A complex of interstitial Cr and a B substitutional in diamond cubic silicon (lowest-energy configuration for each charge state) was studied in DFT-HSE06 (remark: a charge isn't stable at this strain), where its transition level above the valence band top at +2% biaxial strain in the (001) plane in the most favourable orientation (+1/0) equals -0.015 eV.